Calculated properties

The reaction Ga-O + H2 → Ga-H + H-O of one molecule with one Ga-O bond in a-InGaZnO4 (attack on Ga with 5 O ligands, at one bond of length 1.89 Å selected for a low TS, leaving O attached to 2 Ga and 1 Zn at 96° and 149° relative to the bond) was studied in r2SCAN+rVV10 (remark: not checked against measurements; a learned potential made the glass; other bonds change too; the search is unsure in glasses with a metal), where its E(pre-reaction complex) − E(empty glass) − E(free molecule) equals 0.87 eV. The reaction [C2H3O2]* + Ru(EtCp)(NC4H4) → EtCp* + [C2H3O2]Ru(NC4H4) (Ru(EtCp)(NC4H4) = (ethylcyclopentadienyl)(pyrrolyl)ruthenium) at a full inhibitor layer of acetic acid (bound by AcOH + OH* → C2H3O2* + H2O; 3.4 per nm²), less one molecule per cell, on a-SiO2 with a surface OH coverage of 4.1 per nm² (1.45 nm² slab cell, gas phase at 10 Pa) was studied in transition-state theory on rev-vdW-DF2//r2SCAN+rVV10 (remark: not checked against measurements; from a constrained structure, not a true saddle; one patch of a glass that a learned potential made; the slab has a lower form; with estimated vibrations), where its decadic logarithm of the rate coefficient in s⁻¹ for reaction out of the adsorbed state at 250 °C equals -21.3. Within rev-vdW-DF2//r2SCAN+rVV10, the reaction OH* + PhPO3H2 → C6H6O3P* + H2O (PhPO3H2 = phenylphosphonic acid) on a-HfO2 with a surface OH coverage of 6.7 per nm² (surface cell area 1.19 nm²) (remark: not checked against measurements; one patch of a glass that a learned potential made; other bonds change too) is found to have a net reaction energy with reactants and products at infinite separation of 0.08 eV and an energy of desorption of the volatile product of 1.98 eV. Within r2SCAN+rVV10, Mo(C6H6)2 adsorbed on a full inhibitor layer of bis(dimethylamino)dimethylsilane (bound by SiMe2(NMe2)2 → SiC4H12N* + C2H6N*; 1.3 per nm²) on W (110), bare (surface cell area 1.48 nm²) is found to have a shortest H(molecule)–H(inhibitor) distance of 2.14 Å, a z-position of the precursor Mo relative to the top heavy atom of the undisturbed layer of 2.9 Å and a Bader net charge of the adsorbate of 0.04 e.